Computed values

cubic zinc oxide ZnO (space group F4̄3m, cubic), Ru incorporated on the Zn sublattice (Ru_Zn), site fraction 1/16 | DFT-HSE06 (remark: doubtful: the moment doesn't fit the electron count, so bands are partly filled on this k-mesh) | computed largest gap near EF 1.325 eV | computed electronic gap between occupied and empty levels 0.000 eV | total spin moment ms of the cell 4.25 μB | highest spin moment of any atom 3.269 μB [observed: undoped ZnO (zinc blende, F-43m): band gap 3.27 eV]
trigonal La₂Pt₂SbP (space group P3m1, trigonal), (112̄0) face, 8.8 Å thick film | DFT-HSE06 (remark: doubtful: this k-mesh is coarse for a metal) | electron affinity (EA) 3.51 eV